An N atom (in C6H18HfN3; bonded to 2 C and Hf; N-C 1.45 Å, N-Hf 2.07 Å) of the adsorbed product of the step N-H* + Hf(NMe2)4 → N-Hf(NMe2)3* + HNMe2 on amorphous Si3N4 with 4.3 NH2 and 4.3 NH per nm² (coverage 0.86 per nm²) was studied in PBEsol ΔSCF on r2SCAN+rVV10 geometries (remark: its lab check passed, but had no case like this; one small patch, and a learned potential made the glass; the surface is metastable, as it has a lower form; the product may have lower forms), where its N 1s binding energy (referenced to the vacuum level of the adsorbate-free surface, calibrated to one measured line) equals 402.06 eV and its N 1s chemical shift referenced to the substrate's own N 1s line equals 0.89 eV.
Within HSE06 ΔSCF on r2SCAN+rVV10 geometries, an N atom (in C8H23HfN4; bonded to 2 C and Hf; one of 2 alike) of the adsorbed product of the step O-Hf(NEtMe)3* + Me2NNH2 → O-Hf(NEtMe)2(NHNMe2)* + HNEtMe (earlier: Hf(NEtMe)4 binds at O-H and loses NEtMe as HNEtMe) on α-cristobalite SiO₂(101) with 4.9 Q³ silanols/nm² (θ = 0.61 nm⁻²) (remark: its lab check passed, but had no case like this; the product may have lower forms) is found to have a N 1s binding energy (referenced to the vacuum level of the adsorbate-free surface, calibrated to one measured line) of 402.66 eV.